{"compound": "tetragonal ThNi2Sn2", "space_group": "P4/nmm", "method": "DFT-r2SCAN", "resistivity times mean free path along worst axis [×10⁻¹⁶ Ω m²]": 21.7}